Calculated properties

- VIr2 in I4_1/amd, (0 0 1) facet, 5.8 Å film: r2SCAN+D3(BJ)-ATM surface energy 3.80 J/m2
- Li2CaAg2P2 in R-3m, (11-20) facet, 10.6 Å film: DFT-PBEsol surface energy 0.98 J/m2
- AuCu8 in I4/mmm, (1 0 0) facet, 11.6 Å film: EAM (force field) surface energy 1.55 J/m2
- Nb3SiN in Cmcm, (110) surface, 6.3 Å film: DFT-HSE06 (remark: doubtful: it includes the strain energy of another functional's geometry) surface energy 2.49 J/m2
- AgBSe2 in I-42d, (110) surface, 6.0 Å film: vdW-DF-C09 (remark: doubtful: it includes the strain energy of another functional's geometry) surface energy 0.45 J/m2
- SnPtO4 in I4_1md, (1 1 0) facet, 4.6 Å film: DFT (LDA) (remark: doubtful: it includes the strain energy of another functional's geometry) surface energy 1.83 J/m2
- MgPtGa3 in I4mm, (100) surface, 7.6 Å film: DFT-HSE06 (remark: doubtful: it includes the strain energy of another functional's geometry) surface energy 0.94 J/m2
- PuTe in Fm-3m, (110) surface, 6.5 Å film: PBEsol+SOC surface energy 0.97 J/m2
- Pd4Cu3Ga2 in P-3m1, (10-10) facet, 10.9 Å film: DFT-PBEsol surface energy 1.75 J/m2
- aluminum nitride in P4_2/mnm, (1 1 0) facet, 5.6 Å film: DFT-r2SCAN surface energy 2.60 J/m2
- barium zirconate in R-3c, (11-20) facet, 5.9 Å film: DFT-HSE06 surface energy 1.00 J/m2
- SrMgLaIn in F-43m, (1 1 0) facet, 5.6 Å film: r2SCAN+rVV10 surface energy 0.69 J/m2